{"formula": "Sc4In2AlN7", "sg": "Imm2", "case": "neutral N vacancy (site 1 of 7), 28-atom cell, from the pure elements", "xc": "DFT (r2SCAN)", "energy of formation [eV]": 3.40}
{"formula": "Ge₂NbSb₂V", "sg": "P4mm", "xc": "MS-B86bl", "DOS near EF (about ±0.4 eV) [states/eV per atom]": 0.284}
{"formula": "Gadox (Gd₂O₂S)", "case": "(112̄0) facet, 7.6 Å film", "xc": "hybrid DFT (HSE06)", "maximum local spin moment [Bohr magnetons]": 6.912}
{"formula": "Ga₄In₂SSe₂Te₃", "sg": "Cm", "xc": "HSE06+D3(BJ)", "calculated Eg [eV]": 1.83}
{"formula": "BaO₆SrTi₂", "sg": "R3m", "xc": "DFT-LDA", "energy relative to the composition-weighted average of BaTiO₃ and SrTiO₃ in their R3m forms [meV/atom]": 6.595}
{"formula": "Si₃VW₄(101) slab", "sg": "I4/mcm", "case": "6.4 Å film", "xc": "HISS", "electron work function [eV]": 4.61}
{"formula": "pucherite (BiO₄V)", "case": "(010) facet, 11.9 Å film", "xc": "HISS", "ionization energy [eV]": 8.89}
{"formula": "Ge₂O₉PbSi₂", "sg": "Ama2", "xc": "DFT (PBEsol)", "CBM effective mass [m₀]": 0.83}
{"formula": "Ba₂Rh(101) slab", "sg": "P4₂/mnm", "case": "7.7 Å film", "xc": "DFT-LDA", "remark": "doubtful: it includes the strain energy of another functional's geometry", "surface formation energy [J/m²]": 0.53}
{"formula": "La4InGa3", "sg": "R-3m", "case": "(11-20) surface, 8.0 Å film", "xc": "PET-MAD-S 1.6 (machine-learned potential)", "remark": "doubtful: the cell's symmetry or starting geometry may have kept it from a lower structure", "surface formation energy [J/m²]": 0.87}
{"formula": "CdSn7O8", "sg": "Pmm2", "case": "sheet, 1 layer", "xc": "rVV10", "calculated Eg [eV]": 1.52}
{"formula": "La₂Sr(101̄0) slab", "sg": "P3̄m1", "case": "13.1 Å film", "xc": "hybrid DFT (HSE06)", "DOS near EF (about ±0.2 eV) [states/eV per atom]": 1.274}